First-principles data

Li$_{2}$O (Fm-3m), point defect $\mathrm{H_{O}}$, 1 in 16
functional: HSE06
remark: doubtful: it includes the strain energy of another functional's geometry
substitution energy: 7.91 eV

SrMgPdAg (R3m), point defect $\mathrm{Pt_{Pd}}$, 1 in 8
functional: r2SCAN
substitution energy: -0.53 eV

PtIn2 (Fm-3m), Si substituting for In, 1 in 16
functional: r2SCAN+SOC
substitution energy: 0.55 eV

Mg$_{3}$Y$_{3}$Ir$_{2}$Zn (P31m), point defect $\mathrm{La_{Y}}$, 1 in 9
functional: r2SCAN
substitution energy: 0.18 eV

MoFe$_{4}$Pt (F-43m), point defect $\mathrm{Mn_{Mo}}$, 1 in 4
functional: PBEsol
remark: doubtful
substitution energy: 1.52 eV

Zn3Ta2O8 (C2/c), Br substituting for O (site 3 of 4), 1 in 16
functional: HSE06
remark: doubtful: it includes the strain energy of another functional's geometry
substitution energy: 5.51 eV

IrNi$_{3}$Si$_{4}$ (R3), point defect $\mathrm{Co_{Ni}}$, 1 in 12
functional: HSE06
remark: doubtful: it includes the strain energy of another functional's geometry
substitution energy: 0.08 eV

La$_{5}$Ag$_{2}$Sb (I4/mcm), point defect $\mathrm{Mg_{Ag}}$, 1 in 8
functional: r2SCAN
substitution energy: 0.57 eV